Simulation summary

formula & symmetry & case & functional & result \\
\hline
In6Te2Se7 & Cm, No. 8 & - & r2SCAN+rVV10 & hole mass in the heaviest direction 2.126 mₑ; holes' distance to the next band at their edge 0.16 eV; mean hole mass within the layers 1.81 mₑ \\
Sr4GeS5 & P21/m, No. 11 & - & DFT (r2SCAN) & formation energy -2.02 eV per atom \\
Ba2ZnGe3 & Imm2 & - & r2SCAN+rVV10 & volume 27.1 Å³ per atom \\
BaSiN2 & C2/c, No. 15 & - & DFT (r2SCAN) & electronic permittivity 4.49; lowest optical vibration at Γ 45 cm⁻¹; highest vibration at Γ, with the longitudinal shift 923 cm⁻¹; mean frequency of the polar vibrations 61 cm⁻¹ \\
Rb6Hg3Ge4O12 & P1, No. 1 & - & hybrid DFT (HSE06) & calculated least direct gap 3.41 eV \\
Li2Pd2O3 & Immm & - & DFT (r2SCAN) & formation energy -1.14 eV per atom \\
Mg2NbRhH4 & P4/mmm & - & DFT (PBEsol) & magnetic moment 0.00 μB per atom \\
NaMo2S4 & C2/m, No. 12 & - & DFT (PBEsol) & formation energy -0.95 eV per atom \\
cesium tin fluoride & R3m, No. 160 & gap: HSE06 & the Bethe-Salpeter equation (on r2SCAN's bands, from HSE06's gap) & photon energy of the first bright exciton (counted from HSE06's gap) 3.42 eV \\
RaHfS3 & P63/mmc, No. 194 & - & hybrid DFT (HSE06) & calculated band gap 0.99 eV \\
Na4Sn4(C2O4)3F6 & P-1, No. 2 & - & r2SCAN with independent particles and HSE06's gap, at long wavelengths & long-wave birefringence by independent particles 0.314; long-wave refractive index by independent particles 1.78 \\
Li5BiO5 & C2/m, No. 12 & - & DD-r2SCANH with spin-orbit coupling & excess of the least direct gap over the band gap by DD-r2SCANH 0.61 eV \\